First-principles data

ZrCp(NMe2)3 adsorbed on fluorinated monoclinic HfO2(001), with 7.6 bridging F per nm² (coverage 0.95 per nm², intact) was studied in HSE06-D3//r2SCAN+rVV10 (remark: not checked against measurements; one of several forms of this termination; the surface is metastable, as it has a lower form), where its adsorption energy (negative if bound) equals -2.54 eV.
Ta(NMe2)5 adsorbed on bare W(110) (0.88 intact molecules per nm²) was studied in rev-vdW-DF2 (remark: the same calculation in r2SCAN+rVV10 missed its lab check; partly dissociated, with a bond stretched by over 18%; at best metastable, as a reacted form is lower in r2SCAN+rVV10), where its adsorption energy (negative if bound) equals -2.12 eV.